Calculated properties

Task: estimate the DFT-HSE06 result for a (1 1 0) slab of Ta3W2Ru (space group P4/mmm, no. 123) (4.5 Å thick layer).
Answer: work function Φ 4.6 eV

Q: What does DFT-HSE06 give for the (11-20) surface of Na2SrO2 (space group P-3m1) (5.6 Å film)?
A: The calculated smallest direct gap is 2.661 eV.

Q: What does DFT-HSE06 give for Ba2Mg2P2O (space group I4/mmm)?
A: The calculated E_gap is 1.1 eV.

Task: estimate the DFT-r2SCAN result for the (110) surface of Nb5Pt4Cu (space group P4/mmm) (7.9 Å film).
Answer: work function Φ 4.4 eV

Task: estimate the DFT-r2SCAN result for the (11-20) surface of Hf2AsP (space group R3m) (9.1 Å film).
Answer: work function Φ 4.0 eV

Q: What does SevenNet-l3i5 (machine-learned potential) give for Rb2NaCuF6 (space group Fm-3m)?
A: The longitudinal acoustic velocity (polycrystalline average) is 4.229 km/s, the polycrystalline shear wave velocity is 2.344 km/s and the elastic-constant Debye temperature TD is 312.0 K.

Task: estimate the HISS result for substitutional Au on the Ni site (AuNi) (site 2 of 2) in Pt2Ni3Cu5 (space group P-6m2, no. 187) (x_Au = 16.7%) (remark: doubtful).
Answer: spin polarisation of the electronic states near the Fermi level -3.86 % and total spin magnetic moment of the cell 5.278 Bohr magnetons

Q: What does DFT-HSE06 give for substitutional Ge on the Si site (GeSi) (site 4 of 6) in Si11C (space group P-4m2, no. 115) (site fraction 1/44)?
A: The density of electronic states g(E) within roughly 0.4 eV on either side of the Fermi level is 0.021 states/eV per atom.